We ran r2SCAN meta-GGA on BaSrZr2O3N2 in P4/nmm and found that its bulk modulus is 139 GPa.